Calculated properties

Ta(NtBu)(NEt2)3 adsorbed on bare W(110), molecular adsorbate, areal density 0.67 nm⁻² by r²SCAN+rVV10 → shortest adsorbate–surface Ta–W distance 2.94 Å, shortest adsorbate–surface C–W distance 2.68 Å, shortest adsorbate–surface N–W distance 2.09 Å, shortest adsorbate–surface H–W distance 2.12 Å, largest Ta-N bond length change upon adsorption 0.174 Å, largest C-N bond length change upon adsorption 0.052 Å